Crystal	Space group	Case	Method	Remark	Surface energy γ relative to the bulk crystal and gas-phase H2 [J/m2]
rhombohedral SiGe(11-20)	R-3m	7.9-Å-thick slab passivated with hydrogen	DFT-LDA	doubtful: it includes the strain energy of another functional's geometry	0.186
4H-Ge	P63/mmc	(0001) surface, 13.1 Å film, hydrogen-capped	r2SCAN+D3(BJ)	doubtful: it includes the strain energy of another functional's geometry	0.388